DFT results

Task: estimate the PBEsol result for RuMnO4 (Pmmm) (-1% biaxial strain in the (001) plane).
Answer: net magnetization 0.01 μB/atom